Computed values

diamond cubic Si [Fd-3m], Fe–H complex (Fe_i–H_i), charge 0, spin 3/2, about Cs symmetry, nucleus: Si with 1 H at 1.58 Å, 3 Si at 2.32 to 2.39 Å and 1 Fe at 2.39 Å, 2.39 Å from the atom with the most spin by r²SCAN on HSE06 geometries => Voronoi atomic spin population ρ 0.035 electrons
4H-SiC, substitutional W on the Si site (W_Si), 4H polytype, charge 0, spin 1, on the quasi-cubic site of Si, about C3v symmetry, nucleus: W with 4 C at 2.02 to 2.07 Å, part of the defect and with the most spin by DD-PBE0 on HSE06 geometries => Voronoi atomic spin population ρ 1.356 electrons
monoclinic HfO2 [P21/c], N–Si complex (N_O–Si_Hf), charge +2, spin 1/2, on the O site with 3 Hf at a mean 2.08 Å, about C1 symmetry, nucleus: Hf with 6 O at 2.04 to 2.24 Å and 1 N at 2.22 Å, 2.22 Å from the atom with the most spin by r²SCAN on HSE06 geometries => Voronoi atomic spin population ρ -0.009 electrons
α-quartz SiO2 [P3221], substitutional Cr on the Si site (Cr_Si), charge -1, spin 3/2, about C2 symmetry, nucleus: Si with 4 O at 1.57 to 1.63 Å, 3.2 Å from the atom with the most spin, mean of 2 alike by DFT-HSE06 => Voronoi atomic spin population ρ 0.008 electrons, s-projected spin magnetization within the atom's PAW sphere 0.003 electrons, p-projected spin magnetization within the atom's PAW sphere 0.004 electrons, d-orbital spin population in the atom's PAW sphere 0.002 electrons